Calculated properties

Mn5Sb (space group Cmmm)
functional: r²SCAN
absorptive part of the interband relative permittivity at 3 eV: 12
absorptive part of the interband relative permittivity at 5 eV: 10

MgAg<sub>2</sub>Zn<sub>6</sub> (space group Immm, No. 71)
functional: r²SCAN
absorptive part of the interband relative permittivity at 0.5 eV: 87
absorptive part of the interband relative permittivity at 0.75 eV: 59
absorptive part of the interband relative permittivity at 1 eV: 35
absorptive part of the interband relative permittivity at 1.25 eV: 20
absorptive part of the interband relative permittivity at 1.5 eV: 19
absorptive part of the interband relative permittivity at 2 eV: 19